First-principles data

Formula & Space group & System & Functional & Remark & Result \\
\hline
beta-Ga2O3 & C2/m & Cl on O's site next to Li on Ga's site, charge 0, spin 1/2, on the Ga site with 4 O at a mean 1.84 Å and the O site with 3 Ga at a mean 1.91 Å, about C1 symmetry, nucleus: Ga with 4 O at 1.83 to 1.86 Å, 3.22 Å from the atom with the most spin & PBEsol on HSE06 geometries & the sign means little, as η is near 1 & C_Q(⁶⁹Ga) 15.9 MHz \\
trigonal Ni2Al3 & P-3m1 & bromine interstitial migration, resting configuration: Br substituting for Ni, displaced Ni atom pushed off its site, maximum-diffusivity direction within the (001) plane, P_HBr = P_H2 = 1 bar, dilute solution assumed, no compound formed & r2SCAN + harmonic transition-state theory & not checked against measurements; the lowest interstitial has a host atom off its site, which may take a high barrier to reach; one saddle of the network is mostly a move of host atoms, with an assumed prefactor; reaching this path from the most stable site may cost more & base-10 logarithm of the permeability in atoms per meter per second at 100 °C -50.3; base-10 logarithm of the permeability in atoms per meter per second at 400 °C -20.3; base-10 logarithm of the permeability in atoms per meter per second at 800 °C -6.3 \\
amorphous 2:1:3 indium-gallium-zinc oxide & - & H atom (of a hydroxyl; nearest O at 1.037 and 1.49 Å; its O has Zn at 2.06 Å (which has 4 O), In at 2.08 Å (5 O), Zn at 2.14 Å (5 O)) at interstitial H (charge +1; as a hydroxyl; nearest metals In at 2.4 Å, Zn at 2.4 Å, Zn at 2.5 Å, Zn at 2.6 Å and Zn at 2.7 Å) & LAK on r2SCAN geometries & such values missed their lab check, which had only other elements; a learned potential made the glass & ²H quadrupole coupling constant C_Q 0.116 MHz; quadrupole asymmetry parameter η 0.15 \\
cubic ordered ZnSe0.25S0.75 & P-43m & iodine on the selenium site, ordered alloy & DD-RSH-CAM & - & I–Zn nearest-neighbour bond length for charge +1 2.70 Å; Δr(I) from the lattice site, q = +1 0.00 Å; I–Zn nearest-neighbour bond length for charge -1 2.67 Å; Δr(I) from the lattice site, q = -1 0.18 Å \\
low-cristobalite SiO2(101) (single-silanol coverage: 4.9 nm⁻²) & - & band of the antisymmetric C-H stretch of CH3 bonded to Si (6 modes per cell) at the reacting site before the step O-SiMe3* + ZrCl4 → O-ZrCl3* + SiMe3Cl (earlier: SiMe3(NMe2) binds at O-H and loses NMe2 as HNMe2), lateral cell size 1.6 nm² & PBEsol & such values missed their lab check in r2SCAN+rVV10 & harmonic vibrational frequency (intensity-weighted average) 3036 1/cm \\
amorphous oxide of In and Zn in the atomic ratio 1:1 & - & O atom (bonded to 1 In and 2 Zn at 1.87 to 2.03 Å), undefected host, quenched structure no. 5 & HSE06 on r2SCAN geometries & such values missed their lab check; a learned potential made the glass & oxygen-17 quadrupolar coupling C_Q 4.75 MHz \\
2H-aluminium nitride & - & boron on the aluminum site complexed with oxygen on the nitrogen site, charge 0, spin 1/2, about Cs symmetry, nucleus: N with 1 B at 1.59 Å and 3 Al at 1.92 Å, 1.59 Å from the atom with the most spin, mean of 2 alike & HSE06 & - & p-projected spin magnetization within the atom's PAW sphere 0.018 electrons \\
W(NtBu)2(NMe2)2 adsorbed on bare Ta(110) & - & coverage 0.81 per nm², reacted: split into WC10H24N3 (on Ta), C2H4N (on Ta) and 2 × H (on Ta), 1 W-N and 2 C-H bonds opened & r2SCAN+rVV10 & this method missed its lab check; other products may be lower & reactive adsorption energy from the gas (negative if exothermic) -7.61 eV \\